First-principles data

crystal	space group	system	theory	result
wurtzite mercury selenide (11-20) surface	-	4.3 Å film	LDA	electron affinity (EA) 4.1 eV
YAlSi	Cmcm	(110) surface, 14.8 Å film	WC	work function φ 3.7 eV